Crystal, Space group, System, Theory, Remark, κL reduction at 300 K [%], 300 K thermal resistivity rise due to defects [m K/kW]
4H-SiC, P63mc, "interstitial Ti, 4H polytype, charge +2, 2 unpaired electrons, no free-carrier scattering, 1e20 defects/cm³, averaged over directions", PBEsol (partly with r2SCAN force constants) + T-matrix and Boltzmann transport, "the same calculation in r2SCAN missed its lab check on dopants that give free carriers; the defect's scattering is probably a little low; leaves out scattering by the defect's spin or reorientation; from a small supercell, whose images affect the defect strongly; the force constants are rough", 52, 2.6
zinc-blende GeSi, #216, "iridium incorporated on the silicon sublattice, ordered model, q = +1, n_def = 1×10²⁰ cm⁻³, without phonon-carrier scattering", HSE06 (partly with r2SCAN force constants) + T-matrix and Boltzmann transport, "the same calculation in r2SCAN missed its lab check on dopants that give free carriers; from a small supercell, whose images affect the defect strongly; the real, disordered material conducts heat much less well", 69, 17